Computed values

[harmonic transition-state theory on RPBE//rev-vdW-DF2] surface reaction SiHCl3_ad → SiCl3_ad + H_ad on Si-terminated NbSi2(10-12) in the presence of 6.5 coadsorbed Br per nm², 1.53 nm² surface supercell (remark: the barrier may be too high, as the path starts above the reactants' lowest state; the surface itself rearranges; the layer rearranges into a higher form than its reference, and a lower one may exist; may be too fast, as any rise to the separated fragments isn't counted): log10 of the reaction probability per collision from the gas (300 °C, if the layer doesn't block it) = -27.1